DFT results

| Crystal | Symmetry | System | Theory | Remark | Result |
|---|---|---|---|---|---|
| gaseous MoClBr2 | - | name: dibromochloromolybdenum | ωB97M-V//ωB97X-D3(BJ) | - | Mo 4d character of the added electron's orbital in the geometry-optimised anion 64 %; Br 4p character of the added electron's orbital in the geometry-optimised anion 22 %; Cl 3p character of the added electron's orbital in the geometry-optimised anion 10 %; weight of the relaxed anion's excess-electron orbital outside the span of the occupied free-atom shells 4 %; RMS orbital radius of the additional electron in the relaxed negative ion 1.8 Å |
| B2 MgAu | Pm-3m | structure optimized with r2SCAN | r2SCAN + spin-orbit coupling + Boltzmann transport with a constant mean free path | not checked against measurements | orbital MR (B ⊥ I, Bλ = 100 T nm, three-axis average) 0.54 %; orbital MR (B ⊥ I, Bλ = 1000 T nm, three-axis average) 19 %; three-axis-averaged longitudinal orbital magnetoresistance at Bλ = 100 T·nm 0.13 %; three-axis-averaged longitudinal orbital magnetoresistance at Bλ = 1000 T·nm 5.1 % |
| gaseous MoHCl | - | name: chlorohydridomolybdenum | r2SCAN-D4//ωB97X-D3(BJ) | not checked against measurements | ionization energy without geometry relaxation 8.73 eV; IP_ad (cation rearranges during geometry optimization) 8.33 eV; EA_v 1.11 eV; adiabatic electron affinity EA_ad 1.75 eV; vertical detachment energy of the anion 2.71 eV |
| cubic BAs | F-43m | interstitial H next to interstitial H, charge 0, C3v symmetry | PBEsol at r2SCAN's lattice | the cell may be too small | defect bond length d_H-As from a single-k-point calculation in the 64-site supercell 1.533 Å; minimum H-B bond distance at the defect in the 64-site cell with one k-point 1.206 Å |
| aqueous cleavage of the Si-O bond of Si(OH)2-O in the ring Si(OH)2O(Si(OH)2O)2 (a cluster model of strained SiO2) by water (helped by H3PO4) | - | extra explicit waters: 3, etchant: 1 M, mechanism: associative | LC-ωPBE-D3(BJ)/SMD//B3LYP-D4 | this method missed its lab check | Gibbs free energy of activation ΔG‡ at 25 °C for the greatest climb from the reactants or any previously reached minimum 68.0 kJ/mol; per-bond log10 TST rate (rate in s⁻¹) for 1 M etchant at T = 25 °C 0.9 |
| BH2Cl adsorbed on the W (110) facet | - | - | detailed balance with unit sticking on optB88-vdW//rev-vdW-DF2 | the same calculation in rev-vdW-DF2 missed its lab check on binding energies | log10 of the desorption rate constant in s⁻¹ at 200 °C -10.9; log10 of the desorption rate constant in s⁻¹ at 300 °C -6.0; log10 of the desorption rate constant in s⁻¹ at 400 °C -2.6 |
| the reaction SiHBr* → SiH* + Br* on Si-terminated TiSi(210) (axes b < c < a) | - | - | r2SCAN+rVV10//rev-vdW-DF2 | not checked against measurements | reaction energy relative to isolated adsorbed species, without coadsorbate interactions 0.04 eV |
| hexagonal GaN | - | point defect P_N, net spin moment: 1 μB for charge +1, 0 μB for charge 0 | DFT-r2SCAN | one charge would lose its carrier to a band; depends on the cell's size | offset ΔQ of the potential energy curve minima for charge states +1 and 0 0.66 amu^½ Å; ΔR_max between charge states +1 and 0 0.03 Å |
| Si(111), with one H on each top Si atom | - | etch step (*Si)3Si• + HCl(g) → (*Si)3SiCl + H(g) (the dangling bond taking Cl from HCl), 1.15 nm² cell | HSE06-D3(BJ)//r2SCAN+rVV10 with a ωB97M-V cluster correction | not checked against measurements | energy of adsorption before reaction (negative = favourable) -0.13 eV; ΔE (separated reactants → separated products) 0.21 eV; E(adsorbed products) − E(separated reactants) 0.25 eV; desorption energy E_des of the volatile product -0.04 eV |
| the reaction MoOCl2* → MoOCl* + Cl* on Si-terminated Mo5Si3(110) | - | - | r2SCAN+rVV10//rev-vdW-DF2 | the same calculation in rev-vdW-DF2 missed its lab check; the barrier may be too low, as DFT didn't follow the whole path; the saddle is mainly another motion than the bond's breaking | activation energy from the adsorbed reactant 0.92 eV |
| hydroxylated monoclinic HfO2(-111), with 2.3 terminal OH and 2.3 bridging OH per nm² | - | surface Hf atom (bonded to 6 O, and to S of the adsorbate; 1.8 Å below the adsorbate-free surface's top heavy atom) beside intact adsorbed EtSH, coverage 0.76 per nm² | r2SCAN+rVV10 | - | shortest Hf-O bond distance 2.05 Å; Hf-O bond length (max) 2.24 Å; surface–adsorbate Hf–S bond length 2.81 Å |
| neon–bromine neutral-atom pair in isolation | - | lowest state found, referenced to the free atoms | scalar-relativistic LDA | not checked against measurements | interaction energy at a separation of 2.8 Å -0.049 eV |
| ZnEt2 adsorbed on bare Ge(100), with buckled dimers (p(2×2)) | - | coverage 0.78 per nm², reacted: split into ZnC2H5 (on Ge) and C2H5 (on Ge), 1 Zn-C bond opened | rev-vdW-DF2//r2SCAN+rVV10 | the same calculation in r2SCAN+rVV10 missed its lab check; other products may be lower | energy of reactive adsorption from the gas phase, negative for exothermic adsorption -1.98 eV |
| dissociative ionization of gaseous RuF(CO)2 to RuF(CO)⁺ + CO + 2e⁻ by electron impact | - | - | CCSD(T)//ωB97X-D3(BJ) | not checked against measurements; a ground state's spin is unsure | thermodynamic threshold (T = 0 K) 11.06 eV |
| the gas-phase dissociative electron attachment e⁻ + GaHF → GaH⁻ + F | - | - | CCSD(T)//ωB97X-D3(BJ) | not checked against measurements | thermodynamic threshold (T = 0 K) 3.89 eV |
| gas-phase reaction Al(OiPr)3 + HF → AlF(OiPr)2 + iPrOH | - | - | r2SCAN-D4//PBE0-D3(BJ) | not checked against measurements | enthalpy of reaction at 298 K -45.2 kJ/mol |